compound & space group & functional & result \\
\hline
Y$_4$ScMg$_5$ & P4/mmm, #123 & r2SCAN & Y 4d projected DOS at the Fermi level (states/eV per Y atom) 1.37; Sc 3d projected DOS at the Fermi level (states/eV per Sc atom) 1.51 \\
Ba$_3$YIn$_2$O$_6$ & P$\bar{3}$m1, #164 & r2SCAN & In 5p orbital occupancy per atom 1.2; centre of gravity of the occupied In 5p states with respect to the Fermi energy -2.13 eV; O 2p orbital occupancy per atom 5.1; centre of gravity of the occupied O 2p states with respect to the Fermi energy -2.35 eV \\